{"formula": "β-Si3N4(0001) (F: 6.0 nm⁻², NH: 6.0 nm⁻²)", "case": "etch step (*N)2(*NH)SiF + COF2(g) → (*N)2SiF2 + *NH(COF) (COF2 breaking the Si-N back bond (to *NH)), lateral cell size: 1.50 nm²", "xc": "r2SCAN+rVV10", "remark": "one edge is a state of the slab's back", "highest occupied level of the slab (before the step, relative to vacuum) [eV]": -6.26, "lowest unoccupied level of the slab (before the step, relative to vacuum) [eV]": -1.67}
{"formula": "SiO2 (amorphous, OH coverage 4.1 nm⁻²)", "case": "reaction (O)2Zr(NMe2)2* + H2O → (O)2Zr(NMe2)(OH)* + HNMe2 (co-reactant's ligand exchange; following O-H* + Zr(NMe2)4 → O-Zr(NMe2)3* + HNMe2 and then O-H* + O-Zr(NMe2)3* → (O)2Zr(NMe2)2* + HNMe2; the grafted Zr is bonded to two O and one OH of the surface), computational cell spanning 1.45 nm^2", "xc": "r2SCAN+rVV10", "remark": "one patch of a glass that a learned potential made", "highest occupied level of the slab (after the step, with any gaseous product gone, relative to vacuum) [eV]": -5.70, "lowest unoccupied level of the slab (after the step, with any gaseous product gone, relative to vacuum) [eV]": -1.53, "change in the cell's outward dipole (after the step, with any gaseous product gone, from the surface before the step) [e Å]": 0.01}
{"formula": "Ge(111) with a single fluorine atom chemisorbed on each first-layer germanium atom", "case": "etch step H(g) → H (on the site's neighbour Ge), with the surface's Ge-Ge parted (the first reaction of H• near the Ge-Ge back bond of (*Ge)3GeF), lateral cell size: 1.25 nm²", "xc": "r2SCAN+rVV10", "remark": "a structure isn't fully relaxed; its k-points omit Γ, so the gap may be too wide", "highest occupied level of the slab (before the step, relative to vacuum) [eV]": -7.42, "lowest unoccupied level of the slab (before the step, relative to vacuum) [eV]": -6.05}
{"formula": "otherwise H-terminated Si(001)-(2×1)", "case": "reaction Ge2H5* + H* → GeH2* + GeH4(g) (elimination from an adsorbed fragment; the group's GeH3 leaves with the other site's H, and its Ge atom bonds to that site) at the two atoms of one dimer (Ge-Ge2H5 and Ge-H), computational cell spanning 2.36 nm^2", "xc": "r2SCAN+rVV10", "remark": "its k-points omit Γ, so the gap may be too wide", "highest occupied level of the slab (before the step, relative to vacuum) [eV]": -5.35, "lowest unoccupied level of the slab (before the step, relative to vacuum) [eV]": -3.36}
{"formula": "Si(110) with a single hydrogen atom chemisorbed on each first-layer silicon atom", "case": "etch step (*Si)(*SiH)Si(OH)2 + H2O(g) → (*Si)Si(OH)3 + *SiH2 (H2O breaking the Si-Si chain bond; once the site has reacted with 1 H2O), lateral cell size: 1.25 nm²", "xc": "r2SCAN+rVV10", "remark": "its k-points omit Γ, so the gap may be too wide", "highest occupied level of the slab (before the step, relative to vacuum) [eV]": -5.18, "lowest unoccupied level of the slab (before the step, relative to vacuum) [eV]": -3.14}